Relaxed structures from a DFT study of the gas-phase protolysis Ir(cod)Cp + CH3OH → Ir(CH3O)(cod) + CpH; cod: 1,5-cyclooctadiene

They can include metastable forms and fragments. Learned potentials proposed many of the starting structures.

The products' complex (14 C, 21 H, 1 Ir and 1 O atoms, singlet), relaxed in ωB97X-D3(BJ):
37
pbc="F F F"
Ir -0.65 -0.186 0.236
C -0.213 1.58 -0.805
H -0.885 1.696 -1.666
C 0.876 0.684 -0.978
H 0.924 0.201 -1.955
C 2.228 0.84 -0.289
H 3.026 0.516 -0.976
H 2.432 1.9 -0.079
C 2.288 0.001 0.997
H 3.015 0.417 1.719
H 2.635 -1.016 0.756
C 0.925 -0.126 1.643
H 0.811 -1.009 2.285
C 0.036 0.959 1.887
H -0.66 0.837 2.722
C 0.355 2.408 1.527
H 1.44 2.584 1.58
H -0.09 3.07 2.285
C -0.199 2.772 0.138
H -1.238 3.122 0.248
H 0.364 3.612 -0.309
C 0.301 -2.217 -2.21
H 0.286 -3.272 -2.541
C -0.277 -1.314 -3.272
H 0.198 -1.131 -4.239
C -1.427 -0.766 -2.837
H -2.063 -0.078 -3.398
C -1.708 -1.221 -1.456
H -2.704 -1.23 -1.006
C -0.662 -2.06 -1.057
H -0.746 -2.8 -0.262
C -1.989 -1.349 2.687
H -2.427 -0.416 3.096
H -1.025 -1.516 3.208
H -2.659 -2.18 2.979
O -1.868 -1.327 1.296
H 1.349 -1.987 -1.956
